Simulation summary

| Compound | System | Functional | Remark | Result |
|---|---|---|---|---|
| combined attack of HF and H₃O⁺ in aqueous solution that cleaves the Si–N bond at a Si(NH₂)-NH vertex of the Si₄(NH)₆ cage (silicon nitride cluster model, H on the other vertices) | explicit solvation by 3 extra waters, 1 molar etchant in preassociated form, direct channel, not via an adduct | ωB97M-V/SMD//B3LYP-D4 | this method missed its lab check; ωB97M-V's Si-N barriers are far below those from measured etch rates | activation free energy at 25 °C (largest rise from the reactants or any earlier minimum) 13.5 kJ mol⁻¹; lg(k/s⁻¹) per bond from Eyring theory at 25 °C and c(preassociated etchant) = 1 mol/L 10.4 |
| aqueous cleavage of the Ge-Ge bond of GeH3-GeH3 (a cluster model of germanium) by water | +3 explicit H2O, pure H2O, direct, no adduct | LC-ωPBE-D3(BJ)/SMD//B3LYP-D4 | this method missed its lab check; rough, as its top isn't a saddle; ωB97M-V's barriers for Ge and SiGe are far above those from measured etch rates | activation free energy at 25 °C (largest rise from the reactants or any earlier minimum) 182.2 kJ mol⁻¹; log10 k (Eyring, per bond, k in s⁻¹, 25 °C, pure water) -19.1 |